With LDA, we obtain for hexagonal Mg1 Se1 in P6<sub>3</sub>mc, no. 186 an average volume per atom of 26.0 Å³/atom.
With r2SCAN, we obtain for SnSiGe2 in Pm (+0.75% biaxial strain in the (100) plane) an a of 7.120 Å, a unit cell dimension b of 4.153 Å, a c-axis length of 10.19 Å, a D<sub>calc</sub> of 4.830 g/cm³, a mean nearest-neighbour (NN) spacing of 2.466 Å and a min. Sn–1NN distance of 2.576 Å.
Calculations on monoclinic Mg1 O6 Zn5 in Cm, no. 8 (+1.2% uniaxial strain along [100]) with MACE-MPA-0+D3(BJ) (machine-learned potential) yield an average volume per atom of 12.1 Å³/atom.
Calculations on PtPdCo2 in C2/m with EAM (force field) yield an average volume per atom of 13.0 Å³/atom.
Calculations on monoclinic Al2 Ni1 Zn1 Zr2 in C2/m, no. 12 (-1% biaxial strain in the (001) plane) with PET-OMAD-S (machine-learned potential) yield a strain energy of 2.266 meV/atom and a mean biaxial stress (tension positive) of -2.167 GPa.
Calculations on orthorhombic Cd1 I1 Sb1 Sn1 in Pmmn, no. 59 with PBEsol yield an average DOS within approximately ±0.2 eV of the Fermi level of 0.378 states/eV per atom.
With PBE+U, we obtain for Sr2CrAs2O9 in P21/m a max. atomic spin moment m<sub>s</sub> of 2.210 Bohr magnetons.
With PBEsol, we obtain for orthorhombic Hf2 O6 Zr1 in Immm, no. 71 (at 9 GPa) an average volume per atom of 10.3 Å³/atom.
Calculations on trigonal C3 Nb3 Si1 Ta1 in P3m1, no. 156 with PBEsol yield a computed E<sub>gap</sub> of 0.00 eV.
Calculations on monoclinic Ge4 S1 Se2 Te1 in Pm, no. 6 with LDA yield a conduction-band effective mass of 0.25 mₑ.
Calculations on rhombohedral In2 P1 Sb1 in R3m, no. 160 (at 3 GPa) with PBEsol yield an a of 4.290 Å, a c-axis length of 21.18 Å, a D<sub>calc</sub> of 5.642 g/cm³, a mean nearest-neighbour (NN) spacing of 2.572 Å, a min. In–1NN distance of 2.503 Å and a distance from In to its farthest first-shell neighbor of 2.759 Å.
Calculations on an isolated sheet of Hf1 S5 Se1 Sn2 (+1.2% biaxial strain in its plane) with PBE0@PBE yield an E<sub>vac</sub> − E<sub>VBM</sub> of 7.13 eV.